crystal	space group	system	method	remark	result
pristine Si(100) in the p(2×2) buckled-dimer reconstruction after an uptake of 6.8 HF nm⁻²	-	recoil ejection of F from the surface, kick along the outward normal to the F atom, which has 1 F-Si bond to the surface and is outermost, 1.18 nm² cell at 0 K, one trajectory after a recoil of 7.334 eV	r²SCAN molecular dynamics	-	polar angle of the F3Si flight direction upon escape from the surface 10 degrees; in-plane centre-of-mass kinetic energy of the F3Si group as it comes free 0.01 eV; kinetic part of the F3Si rovibrational energy at escape 2.91 eV; kinetic energy in the slab upon escape of the F3Si species 0.18 eV; largest substrate-atom displacement u_max at the instant the emitted F3Si gets clear 0.14 Å
alpha-Al2O3	R-3c	Y-on-Al substitution next to a Zr-on-Al substitution (YAl–ZrAl), in its lowest form at each charge	HSE06	the supercell may bias an open shell's anisotropy; not checked against measurements	thermodynamic transition level ε(+1/0) relative to the valence band maximum at a hydrostatic volumetric strain of -1.5% 6.066 eV; thermodynamic transition level ε(+1/0) relative to the valence band maximum at a hydrostatic volumetric strain of +1.5% 5.951 eV; (+1/0) charge transition level above the VBM at -2% biaxial strain in the (001) plane 6.079 eV; (+1/0) charge transition level above the VBM at +2% biaxial strain in the (001) plane 5.708 eV; thermodynamic transition level (+1/0) relative to the valence band maximum, uniaxial stress along [100] giving -1% strain, energetically preferred orientation 6.019 eV; thermodynamic transition level (+1/0) relative to the valence band maximum, uniaxial stress along [100] giving +1% strain, energetically preferred orientation 5.955 eV